DFT results

V_O + 2 F near the a-SiO2/a-InGaZnO4 interface (0.8 angstroms inside the InGaZnO4 (amorphous) from interface 1) was studied in HISS (remark: one site in one model; shallow levels aren't counted; includes a wider rearrangement of the stack), where its energetically favored charge state with the Fermi level at the top of the valence band of amorphous InGaZnO4 equals 2 e and its stable charge state at the CBM of amorphous InGaZnO4 equals 0.00 e.